First-principles data

r2SCAN meta-GGA predicts that As2BaNiRu (I-4m2, #119) has a μ0M of 0.051 T and a spin polarisation at the Fermi level of 30 %. r2SCAN meta-GGA gives FGe4Na5Nd4O16 (I-4, #82) (remark: 4f levels left out) a band-gap shift per unit pressure of 55.4 meV/GPa, a computed band gap volume deformation potential of -5.12 eV, a computed rate of change of the minimum vertical gap with the natural logarithm of volume of -5.12 eV and a bulk modulus of 92.4 GPa.